Formula, Symmetry, System, Theory, Result, experiment
AgCu2SbS4, "I-42m, No. 121", -, HSE06, computed minimum direct band gap 0.573 eV, -
Ga5AlN6, C222, -, r2SCAN0, computed minimum direct band gap 4.544 eV, -
BaSrZnN2, "I4mm, No. 107", -, PBE0, computed minimum direct band gap 2.236 eV, -
GeSb2Se4, "R-3m, No. 166", at 1.5 GPa, HSE06, computed minimum direct band gap 0.215 eV, -
two-layer pseudowollastonite (CaSiO3), C2/c, "+2.4% uniaxial strain along [001], other dimensions held", HSE06, computed minimum direct band gap 6.490 eV, -
SnO2, "Ama2, No. 40", -, mBJ, computed minimum direct band gap 4.828 eV, SnO2 (P42/mnm): band gap 3.5 eV (n-type electrode)
Ca4AsBiO, I4mm, on the lattice of Ca4AsSbO, r2SCAN, computed minimum direct band gap 1.611 eV, -
Ag2ZnSnS3Se, "Cm, No. 8", -, evGW0@r2SCAN, computed minimum direct band gap 1.160 eV, -
NaRhS2, "P-3m1, No. 164", -, B1WC, computed minimum direct band gap 2.201 eV, -
Mg6ZnO7, "I4/mmm, No. 139", "+2.4% biaxial strain in the (110) plane, other dimensions held", HSE06, computed minimum direct band gap 5.080 eV, -
Pb3SeTe2, "Immm, No. 71", "+2% biaxial strain in the (001) plane, other dimensions held", HSE06, computed minimum direct band gap 1.066 eV; strain energy per atom 8.185 meV per atom; mean in-plane stress (negative in compression) 1.905 GPa, -
NaZn2GaO4, I-42m, -, PBEsol, computed minimum direct band gap 1.545 eV, -
GeSiO4, "P222_1, No. 17", -, HSE12, computed minimum direct band gap 7.184 eV, -
AlB2P2As, "Imm2, No. 44", "+1% biaxial strain in the (100) plane, other dimensions held", r2SCAN, computed minimum direct band gap 0.534 eV, -
NaCaIrH6, F-43m, -, DSH, computed minimum direct band gap 6.457 eV, -
NaBe4As3, P4/mmm, -, PBEsol0, computed minimum direct band gap 2.345 eV, -